Calculated properties

Within HISS, the (100) tetragonal Y2Pd2In surface (space group P4/mbm, No. 127) (7.7 Å film) is found to have a theoretical band gap of 0.00 eV. monoclinic Zr3SSe5 (space group Cm, No. 8) was studied in rev-vdW-DF2, where its theoretical band gap equals 0.25 eV.